Calculated properties

4H-SiC(0001), with one OH on each top Si atom, reaction O-H* + Hf(NMe2)4 → O-Hf(NMe2)3* + HNMe2 (first ligand exchange), surface supercell of 0.98 nm²
functional: rev-vdW-DF2//r2SCAN+rVV10
remark: r2SCAN+rVV10 missed its lab check on barriers; a barrierless path may exist; a lower path may exist; on the hexagonally stacked one of this polytype's two terraces; other bonds change too
backward barrier from the adsorbed products: 1.07 eV

tetragonal vanadium trialuminide [I4/mmm], random vacancies on the Al sublattice, D022 structure, 6.2 per 100 lattice sites, or 8% of the Al sites, begun with parallel moments
functional: PBEsol
remark: a cell changed shape, which a film might not allow
rough proportion of the projected density of states (PDOS) at the Fermi energy due to aluminum: 4 %
rough proportion of the projected density of states (PDOS) at the Fermi energy due to vanadium: 96 %